CH3CH2CH2C adsorbate on the silicon-terminated (112) face of tetragonal-phase WSi2 was studied in rev-vdW-DF2, where its minimum bond length from adsorbed-species carbon to surface silicon equals 1.84 Å, its minimum bond length from adsorbed-species carbon to surface tungsten equals 2.29 Å and its longest C–C bond in the adsorbed species equals 1.54 Å.

Within rev-vdW-DF2, SiCl2CH2CHCH2 adsorbed on Co/Si-terminated CoSi2(110) is found to have a minimum bond length from adsorbed-species carbon to surface silicon of 1.91 Å, a minimum bond length from adsorbed-species silicon to surface cobalt of 2.23 Å, an intramolecular C–C bond length of the adsorbed species of 1.53 Å, a d(C–Si) in the adsorbate of 1.90 Å and a longest Si-Cl bond length in the adsorbate of 2.21 Å.

CHCHCHCH adsorbed on Si-terminated hexagonal MoSi2(10-11) was studied in rev-vdW-DF2, where its minimum bond length from adsorbed-species carbon to surface silicon equals 1.86 Å, its minimum bond length from adsorbed-species carbon to surface molybdenum equals 2.39 Å, its longest C-H bond length in the adsorbate equals 1.11 Å and its longest C–C bond in the adsorbed species equals 1.52 Å.

CH2CCCHCHC(ads) on NiSi(111) with Ni/Si termination was studied in rev-vdW-DF2, where its minimum bond length from adsorbed-species carbon to surface silicon equals 1.89 Å, its minimum bond length from adsorbed-species carbon to surface nickel equals 2.16 Å and its longest C–C bond in the adsorbed species equals 1.47 Å.

adsorbed CH3CC on Si-terminated NbSi2(10-12) was studied in rev-vdW-DF2, where its minimum bond length from adsorbed-species carbon to surface silicon equals 1.87 Å, its minimum bond length from adsorbed-species carbon to surface niobium equals 2.33 Å, its longest C–C bond in the adsorbed species equals 1.51 Å and its d(C–H) in the adsorbate equals 1.10 Å.

Within rev-vdW-DF2, CHCHCHCC on the silicon-terminated PtSi(011) surface, Miller index referred to axes b < a < c (remark: the surface itself rearranges) is found to have a minimum bond length from adsorbed-species carbon to surface silicon of 1.82 Å, a minimum bond length from adsorbed-species carbon to surface platinum of 2.10 Å, a longest C–C bond in the adsorbed species of 1.44 Å and a longest C-H bond length in the adsorbate of 1.10 Å.

CH3NCH2 adsorbed on Si-terminated ZrSi2(021) (axes c < a < b) was studied in rev-vdW-DF2, where its minimum bond length from adsorbed-species carbon to surface silicon equals 1.95 Å, its minimum bond length from adsorbed-species nitrogen to surface silicon equals 1.90 Å, its minimum bond length from adsorbed-species nitrogen to surface zirconium equals 2.42 Å, its longest C-H bond length in the adsorbate equals 1.11 Å and its longest C-N bond length in the adsorbate equals 1.49 Å.

CH2CCHC adsorbed on (100)-oriented CoSi with Co/Si termination after predeposition of 13.7 Si atoms/nm² (simulation cell of 1.17 nm² in the surface plane) was studied in rev-vdW-DF2, where its minimum bond length from adsorbed-species carbon to surface silicon equals 1.84 Å, its longest C–C bond in the adsorbed species equals 1.47 Å and its longest C-H bond length in the adsorbate equals 1.10 Å.

Within rev-vdW-DF2, CCC adsorbed on the Si-terminated TiSi(210) surface (b < c < a) is found to have a minimum bond length from adsorbed-species carbon to surface silicon of 1.97 Å, a minimum bond length from adsorbed-species carbon to surface titanium of 2.12 Å and a longest C–C bond in the adsorbed species of 1.34 Å.

Within rev-vdW-DF2, CH2NH adsorbed on Si-terminated NiSi2(111) is found to have a minimum bond length from adsorbed-species carbon to surface silicon of 1.99 Å, a minimum bond length from adsorbed-species nitrogen to surface silicon of 1.77 Å, a longest C-H bond length in the adsorbate of 1.11 Å, a d(C–N) in the adsorbate of 1.47 Å and a d(N–H) in the adsorbate of 1.02 Å.

CH2CHC adsorbed on Si-terminated C49-TiSi2(021) (axes a < c < b) was studied in rev-vdW-DF2, where its minimum bond length from adsorbed-species carbon to surface silicon equals 1.87 Å, its minimum bond length from adsorbed-species carbon to surface titanium equals 2.20 Å, its longest C–C bond in the adsorbed species equals 1.50 Å and its longest C-H bond length in the adsorbate equals 1.11 Å.

Within rev-vdW-DF2, SiH3CH2CHCH2 on MnP-type RhSi(011), Si-terminated, in the b < a < c axis setting is found to have a minimum bond length from adsorbed-species carbon to surface silicon of 1.94 Å, a longest C–C bond in the adsorbed species of 1.57 Å, a d(C–Si) in the adsorbate of 1.89 Å and a longest Si-H bond length in the adsorbate of 1.54 Å.

CH3CHC adsorbed on Si-terminated Mo5Si3(110) was studied in rev-vdW-DF2, where its minimum bond length from adsorbed-species carbon to surface silicon equals 1.92 Å, its minimum bond length from adsorbed-species carbon to surface molybdenum equals 2.08 Å, its longest C–C bond in the adsorbed species equals 1.50 Å and its d(C–H) in the adsorbate equals 1.10 Å.

Within rev-vdW-DF2, CH3CC adsorption on Ru/Si-terminated CsCl-type RuSi(110) is found to have a minimum bond length from adsorbed-species carbon to surface silicon of 1.80 Å, a minimum bond length from adsorbed-species carbon to surface ruthenium of 2.19 Å, a longest C–C bond in the adsorbed species of 1.48 Å and a d(C–H) in the adsorbate of 1.10 Å.

Within rev-vdW-DF2, adsorbed CH2NH2 on Si-terminated TaSi2(10-12) is found to have a minimum bond length from adsorbed-species carbon to surface silicon of 1.92 Å, a minimum bond length from adsorbed-species nitrogen to surface tantalum of 2.34 Å, a d(C–H) in the adsorbate of 1.10 Å, a d(C–N) in the adsorbate of 1.49 Å and a d(N–H) in the adsorbate of 1.03 Å.

adsorbed CCHCHCHCHC on Si-terminated Mo3Si(110) was studied in rev-vdW-DF2, where its minimum bond length from adsorbed-species carbon to surface silicon equals 1.87 Å, its minimum bond length from adsorbed-species carbon to surface molybdenum equals 2.14 Å and its longest C–C bond in the adsorbed species equals 1.53 Å.

CHC adsorbed on Si-terminated IrSi(011) (axes b < a < c) was studied in rev-vdW-DF2, where its minimum bond length from adsorbed-species carbon to surface silicon equals 1.80 Å, its minimum bond length from adsorbed-species carbon to surface iridium equals 2.08 Å, its intramolecular C–C bond length of the adsorbed species equals 1.42 Å and its d(C–H) in the adsorbate equals 1.09 Å.

Within r²SCAN+rVV10, (2,4-dimethylpentadienyl)(ethylcyclopentadienyl)ruthenium adsorbed on dried amorphous SiO2, with strained, exposed Si and 1.4 free OH per nm² (adsorbed without dissociation, 0.69/nm²) (remark: one small patch, and a learned potential made the glass; the surface is metastable, as it has a lower form) is found to have a min. d(C–Si), adsorbate C to surface Si of 1.96 Å, a largest change in Ru-C bond length on adsorption of 0.164 Å, a largest change in C-H bond length on adsorption of 0.068 Å and a maximum change in C–C bond length upon adsorption of 0.036 Å.